Simulation summary

Crystal; Space group; System; Theory; Remark; Effective mass of electrons [m_e]
monoclinic HfZrTi2O8; No. 6; ε_biax = -0.8% in the (001) plane; PBE+U; -; 1.04
Cd3ZnS4; P3m1; +1.2% biaxial strain in the (0001) plane; DFT (PBE); -; 0.13
orthorhombic ZrGeTe4; No. 36; -; rev-vdW-DF2; -; 0.33
scheelite-type silver pertechnetate; No. 88; ε_[001] = +2%, uniaxial; DFT (PBE); doubtful; 1.05
tetragonal sodium perrhenate (NaReO4); No. 88; ε_biax = +1.2% in the (001) plane; WC; -; 3.19
MgZrS3; P1; -; AM05; -; 0.57
InBN2; I-42d; -; DFT (PBE); -; 0.30
monoclinic Pb3ZrTi2O9; No. 8; +1% equibiaxial strain in (001), other strain components zero; DFT (PBEsol); doubtful; 0.92
monoclinic MgZn7O8; No. 6; ε_[001] = -0.5%, uniaxial; WC; -; 0.17
hexagonal Li8GeO6; No. 185; ε_[1-100] = +1.5%, uniaxial; r2SCAN meta-GGA; -; 0.61
TiSi3C4; P3m1; -; GFN1-xTB (tight binding); -; 1.37
Pb2BiTaO6; I4/m; -; DFT (PBEsol); -; 0.39